DFT results

monoclinic Zn₂SSe in Cm (Cm site ordering, fraction of unlike pairs = 44%) was studied in DFT-LDA, where its volume equals 20.2 Å³/atom.